Calculated properties

amorphous SiO2 with 4.1×10¹⁴ OH/cm², RuO4 adsorbed on a full inhibitor layer of (dimethylamino)trimethylsilane (bound by SiMe3(NMe2) + H* → SiC3H9* + C2H7N; 2.8 per nm²), less one molecule per cell,, 1.45 nm² surface unit cell by HSE06-D3(BJ)//r2SCAN+rVV10 (remark: not checked against measurements; one patch of a glass that a learned potential made; the slab has a lower form) => adsorption energy of the intact molecule, negative when bound -0.52 eV
β-Si3N4(0001) surface with OH and NH densities of 6.0 and 6.0 nm⁻², respectively, HfCl4 adsorbed on a full inhibitor layer of (dimethylamino)trimethylsilane (bound by SiMe3(NMe2) + H* → SiC3H9* + C2H7N; 2.0 per nm²), less one molecule per cell,, 1.50 nm² surface unit cell by rev-vdW-DF2//r2SCAN+rVV10 (remark: not checked against measurements; includes a rearrangement of the surface; the slab has a lower form) => adsorption energy of the intact molecule, negative when bound -1.59 eV